Computed values

compound; system; functional; remark; absolute IR intensity A per cell (E-field perpendicular to the surface) [km/mol]
α-cristobalite SiO2(101) with 4.9 single silanols per nm²; band of the symmetric C-H stretch of CH3 bonded to Al (one mode per cell) at the reacting site after the step O-SiMe3* + AlMe2(OiPr) → O-AlMe(OiPr)* + SiMe4 (earlier: SiMe3(NMe2) binds at O-H and loses NMe2 as HNMe2), 1.6 nm² cell; PBEsol; "not checked against measurements; the product may have lower forms"; 1.6